Hf$_{2}$ZnN (space group P6$_{3}$/mmc)
functional: r2SCAN
bulk modulus: 154 GPa

orthorhombic Sr$_{2}$SnS$_{4}$(010)/X$_{1}$-La$_{2}$SiO$_{5}$(10$\bar{1}$) interface
functional: r²SCAN+rVV10
ideal work of separation (W$_{sep}$): 0.970 J m⁻²
closest atomic contact across the interface: 2.42 Å
interfacial dipole energy: -0.223 eV